{"formula": "alpha-quartz SiO2", "case": "O-site N, charge +1, C1 symmetry, local vibrational mode: the only one, an asymmetric Si-N-Si stretch, in a phonon gap", "xc": "r2SCAN", "remark": "may lie within the host's longitudinal optical band", "KE(defect N)/KE(mode)": 0.77, "higher of the kinetic energy distribution (KED) fractions for the 2 silicon atoms 1.79 Å from the defect's nitrogen": 0.11, "fraction of the mode's kinetic energy on a Si atom 1.79 Å from the defect's N atom (smaller fraction of 2 such atoms)": 0.09, "polar angle θ of the displacement relative to c (defect N) [°]": 54}
{"formula": "hydroxylated m-HfO2(-111) with 2.3 terminal and 2.3 bridging OH groups per nm²", "case": "band of the skeletal bend at C bonded to Mo and O (mixed with the skeletal bend at Mo bonded to five C and O; skeletal bend at O bonded to C and Hf; the 3rd highest in wavenumber of 3 such; 4 modes per cell) at the reacting site after the step Mo(CO)6 → Mo(CO)5* + CO, slab model with a cell area of 1.3 nm²", "xc": "r²SCAN+rVV10", "remark": "not checked against measurements; the product may have lower forms", "IIR per cell (E ⊥ surface) [km/mol]": 0.7}
{"formula": "Au adatom on a free-standing 1H-WS2 monolayer with a V_S2 column vacancy (top and bottom S of the same column missing)", "xc": "rev-vdW-DF2 on r²SCAN+rVV10 geometries", "remark": "the same calculation in r2SCAN+rVV10 missed its lab check", "adsorption energy at the most stable site, relative to the isolated atom (positive = bound) [eV]": 2.49, "saddle-point energy for passing through, measured from the free-atom limit [eV]": 1.65, "energy of the most strongly bound site measured from the adatom state on the pristine sheet [eV]": -1.67, "ETS for penetration vs. adatom on the pristine sheet [eV]": 2.47}
{"formula": "gas-phase dissociative ionization e⁻ + SeHEt → SeH⁺ + C2H5 + 2 e⁻", "xc": "PBE0-D3(BJ)//ωB97X-D3(BJ)", "remark": "not checked against measurements", "thermodynamic threshold energy at 0 K [eV]": 12.36}
{"formula": "gaseous WO(OH)2", "case": "name: dihydroxooxotungsten", "xc": "binary-encounter-Bethe (BEB) theory on Hartree-Fock orbitals with an ωB97M-V threshold", "remark": "not checked against measurements; Hartree-Fock's electronic state may differ from DFT's", "total EI cross section (70 eV) [Å²]": 9.14, "total EI cross section (100 eV) [Å²]": 9.24, "total EI cross section (200 eV) [Å²]": 7.83, "total EI cross section (500 eV) [Å²]": 4.86, "total EI cross section (1000 eV) [Å²]": 3.01}
{"formula": "NF3 on an otherwise clean Mo(110) surface", "case": "undissociated, 0.89 molecules/nm²", "xc": "r²SCAN+rVV10", "remark": "this method missed its lab check; at best metastable, as a reacted form is lower in r2SCAN+rVV10", "energy of adsorption, negative when adsorption is favorable [eV]": -0.50}
{"formula": "amorphous oxide with a metal composition of In:Ga:Zn = 4:1:1", "case": "In atom (neighbours O at 2.06, 2.08, 2.12, 2.27 and 2.50 Å; nearest metal In at 3.19 Å; 2.26 Å from the defect) at an O vacancy (charge +1; the missing O was bonded to 3 In and 1 Zn; nearest metals In at 2.0 Å, In at 2.3 Å, Zn at 2.4 Å, In at 2.4 Å and Zn at 3.2 Å)", "xc": "LAK on r²SCAN geometries", "remark": "a learned potential made the glass; it may ionize in a larger cell; this form is never the stable one in HSE06", "site-projected s spin magnetisation (PAW sphere) [electrons]": 0.011, "spin-up minus spin-down p occupancy of the atom's PAW sphere [electrons]": 0.004, "l = 2 spin population in the atom's PAW augmentation sphere [electrons]": 0.005}
{"formula": "the gas-phase reaction Ir(C5Me5)(CO)2 + H2 → IrH(CO)2 + C5Me5H", "xc": "PBE0-D3(BJ)", "remark": "not checked against measurements", "ΔH_298K for the reaction [kJ/mol]": 214.8, "ΔS(298 K, 1 bar) for the reaction [J/(mol K)]": 79}